| Crystal | Space group | System | Functional | Remark | Result |
|---|---|---|---|---|---|
| TaNbAsP | Pmm2 | 2 + 2 superlattice | DFT-PBEsol | - | mass density 9.672 g cm⁻³; average nearest-neighbor distance 2.539 Å; unit cell dimension a 3.353 Å; b-axis lattice constant 3.396 Å; length of lattice vector c 11.45 Å; mean separation ⟨d⟩ between niobium and its 6 closest neighbors 2.563 Å |
| FeSSe | Pmn21, no. 31 | - | MACE-MPA-0 (machine-learned potential) | - | bulk modulus B0 137 GPa |
| 2H-tungsten(IV) selenide | - | - | DFT-r2SCAN | - | me* 0.45 mₑ |
| BiCuInPd | P3m1, no. 156 | - | AM05 | - | mean density of states in a window of roughly ±0.4 eV centred on EF 0.391 states/eV per atom |
| NbNiSi4Zr2 | Pm, no. 6 | - | PET-OMat-S (machine-learned potential) | - | volume 15.9 Å³ per atom |
| BeCSSi | - | two-dimensional crystal | PBE+D3(BJ) | doubtful | IP 4.87 eV |
| BiNa2S3SbTe | Cm, no. 8 | 1 + 1 superlattice | PET-OMat-S (machine-learned potential) | - | enthalpy of formation -0.62 eV per atom |
| TiPtSi2 | Pmn21 | - | PET-OMAD-S (machine-learned potential) | - | shear modulus (VRH average) 53.64 GPa; Hill Young's modulus EH 144.2 GPa; max. Γ phonon freq. (computed cell) 395.1 cm⁻¹; Poisson's ratio (Voigt–Reuss–Hill average) 0.344; longitudinal wave velocity of the polycrystalline aggregate 5.242 km/s; transverse elastic wave velocity in the polycrystal 2.555 km/s |